| compound | system | theory | remark | result |
|---|---|---|---|---|
| unpassivated (010) face of β-Ga2O3 | ordered monolayer of the sulfonic acid C18H38O3S (R-SO3H → RSO3* + H*, R = octadecyl, H* on a surface anion), 2.91 molecules/nm², 2 per cell | rev-vdW-DF2 | this kind of calculation missed its lab check; such changes were mostly too negative | work function change upon coating (vacuum level shift, no band bending) -0.46 eV |
| clean Rh(111) single-crystal surface | ordered monolayer of the phosphonic acid C11H23O3P (R-PO(OH)2 → RPO3H* + ½ H2, R = undec-10-enyl), 3.22 molecules/nm², 1 per cell | optB88-vdW on rev-vdW-DF2 geometries | this kind of calculation missed its lab check; such changes were mostly too negative; noisy by about 0.05 eV | WF shift vs. uncoated substrate -1.10 eV |
| bare θ-TaN(0001), ending in Ta | ordered monolayer of the carboxylic acid C5H10O2 (R-COOH → RCOO* + ½ H2, R = butyl), 4.48 molecules/nm², 1 per cell | rev-vdW-DF2 | this kind of calculation missed its lab check; such changes were mostly too negative; a carboxylate has bent over, and binds through its carbon too | WF shift vs. uncoated substrate -2.39 eV |
| clean Cu(110) single-crystal surface | ordered monolayer of the phosphonic acid C4H11O3P (R-PO(OH)2 → RPO3H* + ½ H2, R = butyl), 3.19 molecules/nm², 2 per cell | rev-vdW-DF2 | this kind of calculation missed its lab check; such changes were mostly too negative; a thicker slab binds a little more weakly | WF shift vs. uncoated substrate -0.95 eV |
| clean MgO(100) surface | ordered monolayer of the amine C18H39N (R-NH2 → RNH2*, R = octadecyl), 4.55 molecules/nm², 2 per cell | rev-vdW-DF2 | this kind of calculation missed its lab check; such changes were mostly too negative | work function change upon coating (vacuum level shift, no band bending) -1.51 eV |
| bare rutile SnO2(110) | ordered monolayer of the phosphonic acid C12H27O3P (R-PO(OH)2 → RPO3H* + H*, R = dodecyl, H* on a surface anion), 4.66 molecules per nm², 2 per cell | r²SCAN+rVV10 on rev-vdW-DF2 geometries | this kind of calculation missed its lab check; sensitive to the slab's thickness; such changes were mostly too negative; not every molecule is bonded to the surface | work function change upon coating (vacuum level shift, no band bending) -2.14 eV |
| bare CoSi2(111), ending in a Si-Co-Si trilayer | ordered monolayer of the thiol C12H26S (R-SH → RS* + ½ H2, R = dodecyl), 4.1 molecules/nm², 2 per cell | BEEF-vdW on rev-vdW-DF2 geometries | this kind of calculation missed its lab check; such changes were mostly too negative | WF shift vs. uncoated substrate -1.62 eV |
| clean Al(111) single-crystal surface | ordered monolayer of the alcohol C8H18O (R-OH → RO* + ½ H2, R = octyl), 3.63 molecules/nm², 1 per cell | BEEF-vdW on rev-vdW-DF2 geometries | this kind of calculation missed its lab check; such changes were mostly too negative; a thicker slab binds a little more weakly | WF shift vs. uncoated substrate -1.36 eV |
| adsorbate-free rutile-type GeO2(110) | ordered monolayer of the thiol C10H5F17S (R-SH → RS* + H*, R = 1H,1H,2H,2H-perfluorodecyl, H* on a surface anion), 2.8 molecules/nm², 1 per cell | r²SCAN+rVV10 on rev-vdW-DF2 geometries | this kind of calculation missed its lab check; sensitive to the slab's thickness; such changes were mostly too negative | work function change upon coating (vacuum level shift, no band bending) -0.75 eV |
| clean Ru(0001) single-crystal surface | ordered monolayer of the phosphonic acid C7H9O3P (R-PO(OH)2 → RPO3H* + ½ H2, R = benzyl), 4.54 molecules/nm², 2 per cell | BEEF-vdW on rev-vdW-DF2 geometries | this kind of calculation missed its lab check; such changes were mostly too negative | WF shift vs. uncoated substrate -2.25 eV |
| bare tetragonal SrTiO3(001), TiO2-ended | ordered monolayer of the thiol C6H6S (R-SH → RS* + H*, R = phenyl, H* on a surface anion), 2.2 molecules/nm², 2 per cell | optB88-vdW on rev-vdW-DF2 geometries | this kind of calculation missed its lab check; such changes were mostly too negative | work function change upon coating (vacuum level shift, no band bending) 0.38 eV |
| clean Au(111) single-crystal surface | ordered monolayer of the alcohol C8H18O (R-OH → RO* + ½ H2, R = octyl), 3.92 molecules/nm², 2 per cell | BEEF-vdW on rev-vdW-DF2 geometries | this kind of calculation missed its lab check; such changes were mostly too negative; without the herringbone reconstruction | WF shift vs. uncoated substrate -0.56 eV |